{"compound": "LaRhGe", "space_group": "Pnma", "method": "r2SCAN", "density [g/cm^3]": 8.52, "energy relative to competing phases [meV atom⁻¹]": 30, "cohesive energy per atom [eV per atom]": 5.37, "total density of states (TDOS) at EF [per eV per atom]": 0.31}
{"compound": "AgAlSiO4", "space_group": "R-3m, rhombohedral", "method": "r2SCAN+rVV10", "density [g/cm^3]": 3.99, "energy relative to competing phases [meV atom⁻¹]": 100, "cohesive energy per atom [eV per atom]": 5.78}
{"compound": "NaRh2B2", "space_group": "P6_222, hexagonal", "method": "r2SCAN", "density [g/cm^3]": 5.97, "energy relative to competing phases [meV atom⁻¹]": 14, "cohesive energy per atom [eV per atom]": 5.20, "total density of states (TDOS) at EF [per eV per atom]": 0.27}
{"compound": "NaBeP", "space_group": "P-6m2, hexagonal", "method": "r2SCAN+rVV10", "density [g/cm^3]": 2.03, "energy relative to competing phases [meV atom⁻¹]": 24, "cohesive energy per atom [eV per atom]": 3.41}
{"compound": "Li3(CN2)(OCN)", "space_group": "P3m1, trigonal", "method": "r2SCAN", "density [g/cm^3]": 1.67, "energy relative to competing phases [meV atom⁻¹]": 96, "cohesive energy per atom [eV per atom]": 4.98}
{"compound": "Ta3CP", "space_group": "P63mc", "method": "r2SCAN", "density [g/cm^3]": 13.38, "energy relative to competing phases [meV atom⁻¹]": 115, "cohesive energy per atom [eV per atom]": 7.69, "total density of states (TDOS) at EF [per eV per atom]": 0.11}
{"compound": "Mn2OS", "space_group": "Pmc21", "method": "PBE", "density [g/cm^3]": 4.13, "energy relative to competing phases [meV atom⁻¹]": 15, "cohesive energy per atom [eV per atom]": 4.50}
{"compound": "CoVO4", "space_group": "Cmcm", "method": "r2SCAN+U", "density [g/cm^3]": 4.52, "energy relative to competing phases [meV atom⁻¹]": 39}